First-principles data

Q: What does r2SCAN give for LaAgAl6 in P4/mmm?
A: The crystal density is 4.170 g/cc, the average nearest-neighbor distance ⟨d_NN⟩ is 2.701 angstrom, the a-axis lattice constant is 4.469 angstrom, the unit cell dimension c is 8.149 angstrom and the average nearest-neighbor distance at the 16-coordinate La site is 3.444 angstrom.

Q: What does HSE06 give for SrAsH in #11 (under biaxial strain of +1.6% in the (010) plane)?
A: The volume per atom is 22.9 A^3/atom.

Q: What does r2SCAN give for LaScO3 in #11?
A: The bulk modulus B is 101 GPa.

Task: estimate the vdW-DF2 result for In2Ge2Te7 in #227.
Answer: ΔE_f 0.15 eV atom⁻¹